Computed values

formula, case, method, remark, result
amorphous SiO₂ surface with an OH density of 4.1 nm⁻², "phenylphosphonic acid adsorbed, 1.45 nm² supercell", transition-state theory on HSE06-D3(BJ)//r2SCAN+rVV10, not checked against measurements; one patch of a glass that a learned potential made; the slab has a lower form, Arrhenius desorption activation energy of the intact molecule at 250 °C 1.76 eV; common logarithm of k_des in s⁻¹ for the molecularly adsorbed species leaving intact at 150 °C -1.1; common logarithm of k_des in s⁻¹ for the molecularly adsorbed species leaving intact at 250 °C 2.9; common logarithm of k_des in s⁻¹ for the molecularly adsorbed species leaving intact at 350 °C 5.6; common logarithm of k_des in s⁻¹ for the molecularly adsorbed species leaving intact at 450 °C 7.5
gaseous SiCl2(SMe), name: dichloro(methanethiolato)silicon, binary-encounter-Bethe (BEB) theory on Hartree-Fock orbitals with an ωB97M-V threshold, not checked against measurements, total ionization cross section at an incident electron energy of 70 eV 15.3 Å²; total ionization cross section at an incident electron energy of 100 eV 14.5 Å²; total ionization cross section at an incident electron energy of 200 eV 11.1 Å²; total ionization cross section at an incident electron energy of 500 eV 6.31 Å²; total ionization cross section at an incident electron energy of 1000 eV 3.77 Å²
unsupported ultrathin film of rutile-phase GeO₂ (P42/mnm) consisting of 4 cation planes parallel to (110), "relaxed in-plane lattice parameters, as-cut surface areas, clean surfaces", r2SCAN+rVV10, the same calculation in HSE06 missed its lab check; the k-mesh can miss a band edge, ionisation energy from the bulk band edge (mean of both faces) 8.59 eV
amorphous In-Zn oxide (In:Zn = 2:1), "O atom (neighbours Zn at 1.91 Å (which has 5 O), Zn at 1.94 Å (4 O), In at 2.15 Å (4 O); 2.87 Å from the defect) at an O vacancy (charge +1; the missing O was bonded to 3 In; nearest metals In at 1.5 Å, In at 1.9 Å, In at 3.4 Å, Zn at 3.5 Å and In at 3.5 Å)", HSE06 on r2SCAN geometries, not checked against measurements; a learned potential made the glass; it may ionize in a larger cell; this form is never the stable one in HSE06, ¹⁷O a_iso -44.6 MHz; oxygen-17 principal hyperfine parameter A of smallest magnitude -33.3 MHz; oxygen-17 principal hyperfine parameter A of intermediate magnitude -33.7 MHz; oxygen-17 principal hyperfine parameter A of largest magnitude -66.9 MHz
interstitial H in a-InGaZnO₄ cooled at a rate of 270 K ps⁻¹, "Δμ = 0 relative to ½H₂, EF = CBM, sample 3 with 168 atoms", HSE06 (relaxed in HSE06), a learned potential made the glass; not checked against measurements, "formation energy of the most favorable site in the +1 charge state -1.37 eV; minimum E_form over sites (q = -1, non-hydride structures omitted at q = -1) 0.62 eV"
"substrate-free ZrO₂ film 6 cation layers thick, cut parallel to the (100) plane of the non-polar Pbcn crystal", "H₂O adsorbed on both surfaces at 1 per 29 Å² each, indexed to lattice parameters 5.0, 5.6 and 5.2 Å", one-shot HSE06 on r2SCAN+rVV10 orbitals and geometries, not checked against measurements; the Pbcn crystal isn't quite a minimum; sensitive to the arrangement of H; the k-mesh can miss a band edge, mean ionization potential (IP) of the top and bottom surfaces 7.69 eV; mean of the top- and bottom-surface EAs 1.95 eV; calculated E_gap (counting any surface states) 5.74 eV
gas-phase dissociative ionization e⁻ + In(NEtMe)2 → In(NEtMe) + NEtMe⁺ (rearranged) + 2 e⁻, -, B2GP-PLYP-D3(BJ)//ωB97X-D3(BJ), not checked against measurements, thermochemical onset at 0 K 5.78 eV
gaseous GeBr2I2⁺, "doublet, cation of: dibromodiiodogermane", ωB97X-D3(BJ), -, Hirshfeld charge on Ge 0.33 e; Hirshfeld charge per Br atom 0.06 e; Hirshfeld charge per I atom 0.28 e; Hirshfeld Nα − Nβ for the Ge atom 0.01; Hirshfeld ρs per Br atom 0.00; Hirshfeld ρs per I atom 0.50
(031) twin interface in monoclinic HfO₂, -, r²SCAN, not checked against measurements, specific grain boundary energy 1.643 J/m2; grain boundary expansion (excess volume per unit area) 0.30 angstrom
"otherwise H-covered Si(001)-2×1, with one C atom just under the site", "reaction Cl* + H* → HCl(g) (recombinative desorption) at neighbouring atoms of two dimers in one row (Si-Cl and Si-H), 2.36 nm² cell", r2SCAN+rVV10, this method missed its lab check on barriers; the saddle may be that of another motion, energy barrier 3.09 eV; ΔE‡_rev (adsorbed products) 0.07 eV; effective energy barrier including the desorption step (largest climb from any state to any later state) 3.27 eV
dissociation of adsorbed CHCO into adsorbed CHC and O on Mo(111), -, RPBE//rev-vdW-DF2, -, reaction barrier measured from the adsorbed reactant 0.72 eV
one Pd atom on a substrate-free InSe single layer with an isolated Se vacancy in the uppermost Se plane, -, r2SCAN+rVV10, not checked against measurements, penetration barrier through the sheet from the most stable site 2.25 eV